Calculated properties

Q: What does r2SCAN-D4//ωB97X-D3(BJ) give for the gas-phase dissociative ionization e⁻ + SiH2Me → SiH2 + CH3⁺ + 2 e⁻ (remark: not checked against measurements)?
A: The thermochemical threshold energy at 0 K is 13.07 eV.

Task: estimate the a collision-limit estimate on CCSD(T)//PBE0-D3(BJ) with Lindemann falloff result for the gas-phase reaction SiCl3OCH(CH3)2 → SiCl3OC(CH3)2 + H (remark: not checked against measurements).
Answer: log10 of an upper bound on the rate constant in s⁻¹ (300 °C, in 100 Pa of N2) -19.6

Q: What does RPBE//rev-vdW-DF2 give for PF3(a) → PF2(a) + F(a) on the Si-terminated (111) face of CoSi2 (remark: not checked against measurements)?
A: The reaction energy (each species adsorbed separately) is 0.09 eV.

Q: What does PBEsol on HSE06 geometries give for a missing nitrogen atom in beta-silicon nitride (P6_3/m) (charge 0, spin 1/2, on the N site with 3 Si at a mean 1.73 Å, about Cs symmetry, nucleus: Si with 3 N at 1.73 to 1.74 Å, with the most spin)?
A: The net spin on the atom (in its Voronoi cell) is 0.404 electrons.

Task: estimate the LDA result for a rutile cell of 8 TiO2 formula units with 2 Ti replaced with La and 1 O atom removed (lowest-energy configuration sampled, (110) thin film at -2% biaxial epitaxial strain, space group P1, axes referred to ideal rutile with a ≤ b) (remark: not checked against measurements; the rutile cell is probably only metastable; the rutile cell is partly reconstructed; for one orientation of the dopants; undoped rutile TiO2 comes out much too soft; includes local shifts around the defects).
Answer: mean polar displacement of Ti along a 0.044 Å, mean polar displacement of Ti along b 0.026 Å, mean polar displacement of Ti along c 0.014 Å and ionic polarization from formal charges 6.2 μC/cm²

Task: estimate the HSE06 ΔSCF on r2SCAN geometries result for P on C's site next to interstitial C in 4H-SiC (P63mc) (4H polytype, charge +1, on the C site with 4 Si at 1.89 Å, atom: P with 1 C at 1.87 Å and 4 Si at 2.14 to 2.28 Å, part of the defect) (remark: such values missed their lab check, which had only other elements).
Answer: core-level P 2p binding-energy shift (relative to P on Si's site at charge +1) -2.33 eV

Task: estimate the B3LYP-D4/C-PCM result for the third transition state in the aqueous cleavage of the Si-O bond of Si-OH at a corner of the cage Si4O6, whose other corners bear H (a cluster model of SiO2) by F⁻ (3 further explicit waters, etchant at 1 mol/L, associative path; at this point: 3 H transfers).
Answer: Si-O distance (bond to the leaving group) 1.810 Å and magnitude of the imaginary frequency 822 cm-1

Q: What does transition-state theory on r2SCAN+rVV10 give for the reaction Mo(CO)6 → Mo(CO)5* + CO* (dissociative adsorption) on bare Al(111) (1.10 nm² cell) (remark: this method missed its lab check on barriers)?
A: The log10 of the rate of crossing the barrier in s⁻¹ (from the gas at 1 Torr, per free site, 100 °C) is -5.6, the log10 of the rate of crossing the barrier in s⁻¹ (from the gas at 1 Torr, per free site, 200 °C) is -4.3, the log10 of the rate of crossing the barrier in s⁻¹ (from the gas at 1 Torr, per free site, 300 °C) is -3.5, the log10 of the rate of crossing the barrier in s⁻¹ (from the gas at 1 Torr, per free site, 400 °C) is -2.8, the log10 of the rate constant of crossing the barrier in s⁻¹ (from the adsorbed state, 100 °C) is 1.9 and the log10 of the rate constant of crossing the barrier in s⁻¹ (from the adsorbed state, 200 °C) is 4.0.